First-principles data

formula; space group; functional; result
GaInB3As5; Cm; r2SCAN; "average distance between B and its 4 nearest neighbours 2.137 Å; average distance between In and its 4 nearest neighbours 2.562 Å"
AlGaB2Sb3As; Pm; r2SCAN; "average distance between B and its 4 nearest neighbours 2.335 Å; average distance between Ga and its 4 nearest neighbours 2.518 Å"
InGa2B2As5; Imm2; r2SCAN; average distance between B and its 4 nearest neighbours 2.152 Å
InAl2GaBAs5; Cm; HSE06; "average distance between B and its 4 nearest neighbours 2.183 Å; average distance between Ga and its 4 nearest neighbours 2.460 Å"